Computed values

Within ωB97X-D3(BJ), the reactant complex of the gas-phase protolysis TiF4 + (CH3)2NNH2 → Ti(CH3N(CH3)NH)F3 + HF (singlet) is found to have a length of the Ti–F bond that is cleaved in the reaction of 1.78 Å, a Mayer bond order for the titanium–fluorine bond that undergoes cleavage in the reaction of 0.86, a length of the H–N bond that is cleaved in the reaction of 1.02 Å, a Mayer bond order for the hydrogen–nitrogen bond that undergoes cleavage in the reaction of 0.98, a r(Ti–N) for the bond made in the reaction of 2.32 Å and a Mayer bond order of the Ti–N bond formed in the reaction of 0.37.
Within r²SCAN+rVV10, Sc-substituted polar orthorhombic ZrO2 with Sc on 6.25% of cation sites and 1.56% of the O sites vacant to compensate it ((111)-oriented film at 0% biaxial strain, single Zr30Sc2O63 special quasirandom structure) is found to have a mean Born charge of scandium of 3.95 e, a mean Born charge of zirconium of 5.35 e and a mean Born charge of oxygen of -2.67 e.
Within transition-state theory on optB88-vdW//r²SCAN+rVV10, the reaction Ta(NMe2)5 → C10H29N5Ta* + H* (by C-H scission; Ta(NMe2)5 = pentakis(dimethylamido)tantalum) at a full inhibitor layer of aniline (bound by aniline → C6H6N* + ½ H2; 1.9 per nm²) on clean (0001) facet of Ru (1.57 nm² surface unit cell, gas-phase pressure of 10 Pa) (remark: not checked against measurements; with estimated vibrations) is found to have an Arrhenius Ea of the reaction from the adsorbed state at 250 °C of 0.61 eV, a decadic logarithm of the rate coefficient in s⁻¹ for reaction out of the adsorbed state at 250 °C of 3.7 and a decadic logarithm of the reaction probability per incident molecule at 250 °C of -5.2.
Within transition-state theory on optB88-vdW//r²SCAN+rVV10, the reaction O-H* + MoO2Cl2 → O-MoO2Cl* + HCl at a full inhibitor layer of hexanethiol (bound by HexSH + OH* → C6H13S* + H2O; 4.5 per nm²), less one molecule per cell, on a-Al2O3 (7.2 OH/nm²) (1.11 nm² surface unit cell, gas-phase pressure of 10 Pa) (remark: not checked against measurements; from a constrained structure, not a true saddle; one patch of a glass that a learned potential made; the separated products may be too high; the slab has a lower form; with estimated vibrations) is found to have a base-10 logarithm of the per-site net rate in s⁻¹ at 250 °C, assuming no competing reactions of -4.8, a base-10 logarithm of the per-site net rate in s⁻¹ at 400 °C, assuming no competing reactions of -3.8 and a base-10 logarithm of the per-site net rate in s⁻¹ at 550 °C, assuming no competing reactions of -3.1.
The band of the scissor of SbH2 bonded to Ge (one mode per cell) at the reacting site after the step SbH3(g) → SbH2* + H* (at the two atoms of one dimer (bare Ge and bare Ge)) on otherwise H-terminated Si(001)-2×1 (cell area 2.4 nm²) was studied in GGA-PBEsol (remark: not checked against measurements; the product may have lower forms), where its integrated IR absorption intensity per cell, polarised along the surface normal equals 0.0 km/mol.
one He atom on free-standing monolayer 1H-MoS2 with two S vacancies, one in each face and as close as they can be (physisorbed configuration) was studied in r²SCAN+rVV10, where its distance d from the membrane midplane equals 3.90 Å, its lateral separation from the defect centre equals 0.06 Å, its q_Bader(He) equals -0.01 e, its d_min(guest He–sheet Mo) equals 4.21 Å, its d_min(guest He–sheet S) equals 3.80 Å and its max. atomic displacement (sheet) equals 0.00 Å.
monoclinic (P21/c) HfO2 with Sn on 6.25% of the cation sites (stress-free, one quasi-random Hf30Sn2O64 cell) was studied in r²SCAN+rVV10 (remark: not checked against measurements), where its shortest lattice parameter of the pseudocubic cell equals 5.092 Å, its intermediate pseudocubic lattice parameter equals 5.176 Å and its longest edge of the pseudocubic cell equals 5.270 Å.
Within GGA-PBEsol, Sc,F-codoped monoclinic ZrO2 (P21/c) with Sc on 12.5% of cation sites and F on 6.25% of anion sites (relaxed lattice parameters and positions (zero stress), one Zr28Sc4O60F4 SQS, no configurational averaging) (remark: not checked against measurements) is found to have a computed E_gap (counting any defect levels) of 3.75 eV.
Within LDA, titanium-doped ZrO2 in the polar Pca2_1 phase, Ti on 6.25% of cation sites (one Zr30Ti2O64 quasi-random supercell as a single-domain (001) film, equibiaxial strain of -3%, Voigt axes set with 1 on the long axis and 3 on the polarization vector counted from the fluorite structure) (remark: not checked against measurements) is found to have an e31 of -0.52 C m⁻², an e32 of -2.15 C m⁻², an e15 of 0.02 C m⁻² and an e24 of 1.03 C m⁻².
Within r²SCAN+rVV10, a fully strained (unrelaxed in-plane) epitaxial Ir layer on Pt(100) (2 ML coverage) is found to have a work function (WF) of 5.80 eV, a minimum interatomic distance between the first monolayer and substrate Pt of 2.76 Å, a QTAIM (Bader) charge per atom of the first layer of 0.15 e, a magnitude of the Hirshfeld spin moment per top-layer atom of 0.06 μ_B and a d-band centre of the outermost atomic layer, referenced to the Fermi energy of -2.17 eV.
acetic acid adsorbed on hydroxylated monoclinic ZrO2(-111), with 4.5 bridging OH per nm² (coverage 0.75 per nm², reacted: split into C2H3O2 (on Zr) and H (on O), 1 O-H bond opened) was studied in ωB97M-V//r²SCAN+rVV10 (remark: not checked against measurements; other products may be lower), where its ΔE_ads, reactive, from the gas phase (exothermic < 0) equals -1.78 eV.
Within r²SCAN with semicore states, an In atom (bonded to 6 O at 2.13 to 2.42 Å) in amorphous InGaZnO4 (cooled at 270 K/ps) (defect-free, quenched sample 4) (remark: such values missed their lab check, which had only other elements; a learned potential made the glass) is found to have a C_Q(¹¹⁵In) of -186 MHz.